Computed values

Hf6 N2 O1 in P-31m, #162, (2-1-12) surface / DFT-r2SCAN / WF 2.99 eV
Al1 Cd4 Y5 in P4/mmm, #123, (110) surface / DFT-r2SCAN / WF 3.66 eV
La4 O2 Si1 in R-3m, #166, (10-14) surface / DFT-r2SCAN / WF 3.07 eV
NiAs-type PtSn, (21-30) surface / DFT-r2SCAN / WF 4.64 eV
L12 TiIr3 in Pm-3m, #221, (111) surface / DFT-r2SCAN / WF 5.01 eV
Ba4 K1 O5 in Immm, #71, (010) surface / r2SCAN+rVV10 / WF 3.53 eV
LaMg2Bi2 in P-3m1, (11-21) surface / DFT-PBEsol / WF 3.71 eV
Ca8N5 in C2/m, (111) surface / DFT-r2SCAN / WF 2.28 eV
Al3 Sc4 Zn1 in R-3m, #166, (12-38) surface / DFT-r2SCAN / WF 3.59 eV
La1 Li2 Nb2 O7 in I4/mmm, #139, (100) surface / DFT-r2SCAN / WF 2.12 eV
Y4GeTe3 in Cmmm, (201) surface / r2SCAN+rVV10 / WF 3.15 eV
Ca1 Co2 Ge2 in I4/mmm, #139, (105) surface / DFT-r2SCAN / WF 3.45 eV
Hf5 Ni1 Sb3 in P63/mcm, #193, (21-30) surface, non-spin-polarized / DFT-r2SCAN / WF 4.08 eV
Pd2 Sr3 in R-3, #148, (11-20) surface / r2SCAN+rVV10 / WF 2.59 eV
pyrite-type RhSe2, (100) surface / DFT-r2SCAN / WF 4.80 eV
Nb2C in Pnma, (011) surface / DFT-r2SCAN / WF 3.81 eV